DFT-r2SCAN run on MgZn3S4 in Pm, No. 6 finished: elastic constant C11 = 133 GPa, elastic constant C12 = 44.1 GPa, elastic constant C13 = 46.0 GPa, elastic constant C22 = 115 GPa, elastic constant C23 = 55.1 GPa, elastic constant C33 = 115 GPa
r²SCAN+U run on La5Mo4O16 in P1, No. 1 finished: elastic constant C44 = 56.3 GPa, elastic constant C55 = 63.6 GPa, elastic constant C66 = 78.7 GPa, elastic constant C14 = 1.9 GPa, elastic constant C15 = 13.5 GPa, elastic constant C16 = -5.9 GPa
DFT-r2SCAN run on Ca8P5Br in I-4, No. 82 finished: elastic constant C16 = 4.5 GPa
r²SCAN+rVV10 run on Sb2S3 in C2/m, No. 12 finished: elastic constant C11 = 27.5 GPa, elastic constant C12 = 17.7 GPa, elastic constant C13 = 9.6 GPa, elastic constant C22 = 99.1 GPa, elastic constant C23 = 15.9 GPa, elastic constant C33 = 22.5 GPa
r²SCAN+rVV10 run on Ge3As2Te6 in R-3m, No. 166 finished: elastic constant C11 = 102 GPa, elastic constant C12 = 22.4 GPa, elastic constant C13 = 24.3 GPa, elastic constant C33 = 46.3 GPa, elastic constant C44 = 31.4 GPa, elastic constant C14 = -13.3 GPa
r²SCAN+rVV10 run on C10H12FeN6O2PdS4 in P-1, No. 2 finished: elastic constant C24 = -3.7 GPa, elastic constant C25 = 0.0 GPa, elastic constant C26 = -2.6 GPa, elastic constant C34 = -8.8 GPa, elastic constant C35 = -2.7 GPa, elastic constant C36 = 0.2 GPa
DFT-r2SCAN run on CrFe4Pt in F-43m, No. 216 finished: elastic constant C11 = 255 GPa, elastic constant C12 = 116 GPa, elastic constant C44 = 120 GPa
DFT-r2SCAN run on PrPt4In in F-43m, No. 216 finished: elastic constant C11 = 220 GPa, elastic constant C12 = 141 GPa, elastic constant C44 = 60.6 GPa
DFT-r2SCAN run on Sr2MgAu2 in C2/m, No. 12 finished: elastic constant C11 = 34.4 GPa, elastic constant C12 = 38.0 GPa, elastic constant C13 = 27.2 GPa, elastic constant C22 = 63.4 GPa, elastic constant C23 = 30.7 GPa, elastic constant C33 = 63.9 GPa
DFT-r2SCAN run on V4W2Al3 in P-1 finished: elastic constant C11 = 386 GPa, elastic constant C12 = 81.3 GPa, elastic constant C13 = 100 GPa, elastic constant C22 = 329 GPa, elastic constant C23 = 135 GPa, elastic constant C33 = 336 GPa
DFT-r2SCAN run on Sr2PdPt4Si3 in P-4m2, No. 115 finished: elastic constant C11 = 158 GPa, elastic constant C12 = 91.8 GPa, elastic constant C13 = 124 GPa, elastic constant C33 = 177 GPa, elastic constant C66 = 13.1 GPa
r²SCAN+U run on Sr2YWO6 in C2/m, No. 12 finished: elastic constant C11 = 244 GPa, elastic constant C12 = 85.8 GPa, elastic constant C13 = 117 GPa, elastic constant C22 = 241 GPa, elastic constant C23 = 104 GPa, elastic constant C33 = 249 GPa
DFT-r2SCAN run on Bi5O2S5 in C2/m, No. 12 finished: elastic constant C46 = -5.5 GPa
r²SCAN+U run on K3Ce(PO4)2 in P21/m, No. 11 finished: elastic constant C44 = 14.0 GPa, elastic constant C55 = 30.4 GPa, elastic constant C66 = 23.9 GPa, elastic constant C15 = 2.6 GPa, elastic constant C25 = 4.3 GPa, elastic constant C35 = 2.6 GPa
r²SCAN+U run on monoclinic ErNiO3 finished: elastic constant C44 = 116 GPa, elastic constant C55 = 83.7 GPa, elastic constant C66 = 105 GPa, elastic constant C15 = -0.4 GPa, elastic constant C25 = -4.3 GPa, elastic constant C35 = 7.7 GPa
DFT-r2SCAN run on Ba2Mg(BO3)2 in R-3m, No. 166 finished: elastic constant C11 = 229 GPa, elastic constant C12 = 111 GPa, elastic constant C13 = 45.9 GPa, elastic constant C33 = 111 GPa, elastic constant C44 = 13.7 GPa, elastic constant C14 = 20.9 GPa
DFT-r2SCAN run on RbAuO in I4/mmm, No. 139 finished: elastic constant C11 = 56.6 GPa, elastic constant C12 = 24.3 GPa, elastic constant C13 = 14.7 GPa, elastic constant C33 = 56.7 GPa, elastic constant C44 = 7.4 GPa, elastic constant C66 = 18.0 GPa
DFT-r2SCAN run on Ca2InSn2 in P4/mbm, No. 127 finished: elastic constant C11 = 63.7 GPa, elastic constant C12 = 46.6 GPa, elastic constant C13 = 18.9 GPa, elastic constant C33 = 86.5 GPa, elastic constant C44 = 28.7 GPa, elastic constant C66 = 25.7 GPa
DFT-r2SCAN run on AlTaO4 in P21/c, No. 14 finished: elastic constant C11 = 375 GPa, elastic constant C12 = 175 GPa, elastic constant C13 = 149 GPa, elastic constant C22 = 325 GPa, elastic constant C23 = 178 GPa, elastic constant C33 = 438 GPa
DFT-r2SCAN run on Bi4MgO9 in P2/c, No. 13 finished: elastic constant C46 = -6.0 GPa
r²SCAN+rVV10 run on Na6PbI8 in Fm-3m finished: elastic constant C11 = 35.1 GPa, elastic constant C12 = 7.2 GPa, elastic constant C44 = 7.5 GPa
DFT-r2SCAN run on double perovskite Sr2LaBiO6 finished: elastic constant C46 = 6.0 GPa
DFT-r2SCAN run on V4MoFe3 in Pmmm finished: elastic constant C44 = 88.3 GPa, elastic constant C55 = 83.4 GPa, elastic constant C66 = 87.4 GPa
DFT-r2SCAN run on BaPt in P63/mmc, No. 194 finished: elastic constant C11 = 74.4 GPa, elastic constant C12 = 40.5 GPa, elastic constant C13 = 38.4 GPa, elastic constant C33 = 118 GPa, elastic constant C44 = 15.9 GPa